HSE06 run on Cd2OSe [Cmc21], (100) facet, 3.7 Å slab (remark: doubtful: it includes the strain energy of another functional's geometry) finished: surface energy σ = 0.2 J/m²
GGA-PBEsol run on stishovite (SiO2) [P42/mnm], (100) facet, 10.5 Å slab finished: surface energy σ = 1.3 J/m² [experiment: SiO2 (amorphous): mean surface energy 0.259 J/m² (296 K, surface in air, HF solution calorimetry)]
SevenNet-0 (machine-learned potential) run on V5Se4 [I4/m], (110) surface, 6.5 Å film finished: surface energy σ = 0.2 J/m²
SevenNet-0 (machine-learned potential) run on HfNbSn [I4/mmm], (100) facet, 8.0 Å slab finished: surface energy σ = 1.7 J/m²
GGA-PBEsol run on ScSbTe [Pnma], (010) surface, 8.1 Å film finished: surface energy σ = 0.8 J/m²
HSE06 run on Ni2CuIn2 [P-3m1], (10-10) facet, 10.7 Å slab (remark: doubtful: it includes the strain energy of another functional's geometry) finished: surface energy σ = 1.5 J/m²
PET-OMat-S (machine-learned potential) run on Ti2Rh4Ni2B [I4/mmm], (101) surface, 4.4 Å film finished: surface energy σ = 1.9 J/m²
GGA-PBEsol run on Nb3Ni5Sb5 [C2], (100) facet, 4.6 Å slab finished: surface energy σ = 1.7 J/m²
r2SCAN-L run on RhZn8 [I4/mmm], (100) facet, 8.2 Å slab (remark: doubtful: it includes the strain energy of another functional's geometry) finished: surface energy σ = 0.9 J/m²
PET-OMat-S (machine-learned potential) run on Sr3Ni3Ga4 [R3m], (11-20) facet, 10.3 Å slab finished: surface energy σ = 0.8 J/m²
LDA run on MgAg2SiS4 [I-42m], (100) facet, 11.0 Å slab (remark: doubtful: it includes the strain energy of another functional's geometry) finished: surface energy σ = 0.9 J/m²
r²SCAN run on BeCd2SeTe2 [Imm2], (010) surface, 4.3 Å film finished: surface energy σ = 0.3 J/m²
GGA-PBEsol run on PuIr2Si2 [P4/nmm], (100) facet, 6.1 Å slab (remark: not the ground state) finished: surface energy σ = 1.9 J/m²
LDA run on Li2HCl [R-3m], (11-20) facet, 8.3 Å slab (remark: doubtful: it includes the strain energy of another functional's geometry) finished: surface energy σ = 0.5 J/m²
PET-OMat-S (machine-learned potential) run on CoCuSn2 [P-6m2], (11-20) facet, 8.0 Å slab finished: surface energy σ = 1.0 J/m²
GGA-PBEsol run on BaTiNiAs2 [I-4m2], (100) surface, 8.0 Å film (remark: doubtful) finished: surface energy σ = 1.2 J/m²
GGA-PBEsol run on TaCo2Ni [R-3m], (0001) facet, 18.5 Å slab finished: surface energy σ = 3.2 J/m²
r²SCAN run on Cs3ClBr2 [P-3m1], (10-10) facet, 8.7 Å slab finished: surface energy σ = 0.3 J/m²
HSE06 run on Ba9In4 [I4/m], (101) surface, 5.4 Å film (remark: doubtful: it includes the strain energy of another functional's geometry) finished: surface energy σ = 0.3 J/m²
vdW-DF2 run on SrTe [P63/mmc], (11-20) surface, 11.5 Å film (remark: doubtful: it includes the strain energy of another functional's geometry) finished: surface energy σ = 0.7 J/m²
HSE06 run on W2Rh3Zn [P4/mmm], (110) surface, 5.9 Å film (remark: doubtful: it includes the strain energy of another functional's geometry) finished: surface energy σ = 2.9 J/m²
PET-OMat-S (machine-learned potential) run on Mg8PdAu2 [Immm], (001) facet, 12.5 Å slab finished: surface energy σ = 0.8 J/m²
PET-OMat-S (machine-learned potential) run on Ba2MgP2 [Cmc21], (100) surface, 4.4 Å film finished: surface energy σ = 0.5 J/m²
HSE06 run on ordered RbAuSe0.5Te0.5 [Amm2], (010) facet, 14.0 Å slab (remark: doubtful: the cells may differ in a second way, such as a distortion that only some of them made, so their differences needn't come from the stated change) finished: surface energy σ = 0.1 J/m²